First-principles data

Compound, Symmetry, Functional, "ΔE_ads of O* (MLFF energy, MLFF-optimised geometry) [eV]", Adsorption energy E_ads of OH (structure optimized and energy computed with a machine-learning interatomic potential) [eV], "ΔE_O* − ΔE_OH* (ML potential, structure optimized with the same potential) [eV]"
(111)-oriented cubic Pd6AuBi surface, "Fm-3m, cubic", "PET-MAD, on a structure that it relaxed and DFT didn't", 1.50, 0.49, 1.01